DFT results

DFT-PBEsol run on SnIn2Pd3Cu3Sb (space group No. 6) finished: volume per atom = 17.6 Å³ per atom